Formula; Space group; Case; Theory; Remark; Result
ZnZrHfMg(110) surface; P4mm; film thickness 8.7 Å; HSE06; -; theoretical band-gap energy 0.00 eV
HgAsP(11-20) surface; P3m1; film thickness 5.2 Å; HISS; -; electron affinity χ 3.66 eV
Ti2NbCN2; I4mm; -; PBEsol; -; bulk modulus B 298 GPa
orthorhombic AgCNS; -; W_{Ag}, with 12.5% tungsten; PBEsol; -; "mean dopant–nearest-neighbour distance 1.909 Å; relative change in volume per atom 0.105 %"
Zr5Te6; P-3m1; La substituting for Zr (site 1 of 4), 1 in 15; r²SCAN+SOC; doubtful: it includes the strain energy of another functional's geometry; ΔE_sub -0.65 eV
CoAuS2; R-3m; -; r2SCAN; -; "lattice parameter along the a axis 3.357 Å; lattice parameter c 20.69 Å; D_calc 7.896 g cm⁻³; mean distance to the closest neighbouring atom 2.263 Å; minimum atomic pair distance r_min 2.247 Å"
ZnY6Te2; P-62m; neutral Zn_{Te}, periodic cell with 27 atoms; r2SCAN; -; D(E) averaged from about 0.4 eV below to about 0.4 eV above E_F 1.197 states/eV per atom
ordered Rb0.5Li0.5Br; Immm; -; PET-OMAD-S (machine-learned potential); -; "Hill shear modulus 5.92 GPa; polycrystalline Young's modulus (Hill) 15.86 GPa; Hill-averaged Poisson ratio 0.340; longitudinal wave speed c_L in a polycrystal 2.672 km/s; isotropic aggregate V_S 1.315 km/s; Debye temperature derived from elastic moduli 140.6 K"
CrMoWC3; P-6; Ni_{Cr}, 1/6 substitution; MS-B86bl; -; D(E) averaged from about 0.4 eV below to about 0.4 eV above E_F 0.351 states/eV per atom
SrY4In5; P4/mmm; -; r²SCAN+SOC; doubtful: it includes the strain energy of another functional's geometry; ΔH_f -0.61 eV/atom
Mo9W10Hf2C21; P-62m; dopants on mutually distant sites; r2SCAN; -; d_min(Hf–Hf) 5.665 Å
Ni8Pt(110) surface; I4/mmm; film thickness 10.6 Å; HSE06; doubtful: it includes the strain energy of another functional's geometry; surface energy 1.50 J m⁻²
fergusonite-type MoCaO4; -; Ge_{Mo}, 1/4 substitution; r²SCAN+rVV10; -; "total spin magnetic moment of the cell 2 μ_B; maximum local spin moment 0.638 μ_B"
monoclinic TaLaO4; -; Ce_{La}, 1/4 substitution; PBE0-1/3; doubtful; theoretical max. energy gap near E_F 4.226 eV
AlHf2; P6_3/mmc; -; revTPSS; -; D(E) averaged from about 0.4 eV below to about 0.4 eV above E_F 0.851 states/eV per atom
NiPt2Fe(100) surface; I-4m2; film thickness 7.4 Å; PBEsol; -; net spin moment 1.13 Bohr magnetons per atom